TeO3 (R-3c), at 6 GPa | PET-OMAD-S (machine-learned potential) | bulk modulus 124 GPa
ordered Hf0.5Zr0.5Mo2 (F-43m) | GGA-PBEsol (remark: without LO-TO splitting) | highest zone-center phonon 339 cm-1
ordered Mo0.5W0.5TiSiGe3 (C2) | GGA-PBEsol | density of states within about 0.4 eV of the Fermi level 0.445 states/eV per atom | shear modulus (Hill average) 95.97 GPa | Young's modulus (Hill average) 239.3 GPa | highest zone-centre vibration of the computed cell 357.1 cm⁻¹ | energy of mixing from WTiSiGe3 and MoTiSiGe3 in the C2 structure -0.281 meV/atom | Poisson's ratio (Hill average) 0.247
K2PtCl6-type K2SiH6 | DFT-LDA | lowest optical phonon at the zone centre (negative if imaginary) 145.9 cm⁻¹
Cd2 Ga1 Na1 O4 (I-42m) | HSE | computed band gap 2.48 eV
SrCaMg3Ga (R3m) | r²SCAN | density of states within about 0.4 eV of the Fermi level 0.599 states/eV per atom | highest zone-centre vibration of the computed cell 291.0 cm⁻¹ | energy of mixing from Ca2Mg3Ga and Sr2Mg3Ga in the R-3m structure 4.188 meV/atom
Ba2 Cu2 S1 Se1 Te1 (Cm), +1% equibiaxial strain in (001) | GGA-PBEsol (remark: without LO-TO splitting) | highest zone-center phonon 266 cm-1
Ca1 La2 Zn1 (P4/mmm) | WC | formation energy -0.10 eV/atom